Simulation summary

Crystal, Space group, Theory, Remark, Result
CdLaLiSc, #216, DFT-r2SCAN, without LO-TO splitting, highest zone-center phonon 278 cm⁻¹
Zr2TiNi, P4mm, DFT-HSE06, -, theoretical band gap 0.00 eV